1. amorphous SiO2 with 4.1 OH/nm², bis(ethylbenzene)molybdenum adsorbed on a full inhibitor layer of acetic acid (bound by AcOH + OH* → C2H3O2* + H2O; 3.4 per nm²), less one molecule per cell,, 1.45 nm² periodic slab, gas held at 10 Pa: transition-state theory on rev-vdW-DF2//r²SCAN+rVV10 (remark: not checked against measurements; a structure isn't fully relaxed; one patch of a glass that a learned potential made; the slab has a lower form; with estimated vibrations) log10 of the fractional coverage of physisorbed or chemisorbed intact molecules in equilibrium with the gas at 250 °C, not counting reactions -9.9